When C on Al's site next to Ca on Al's site in α-Al2O3 [R-3c] (charge -1, spin 1/2, about C1 symmetry, nucleus: Ca with 6 O at 2.06 to 2.37 Å, part of the defect, 3.18 Å from the atom with the most spin) is calculated with DD-PBE0 on HSE06 geometries, the quadrupole coupling eQVzz/h of ⁴³Ca is -4.32 MHz and the net spin on the atom (in its Voronoi cell) is 0.003 electrons.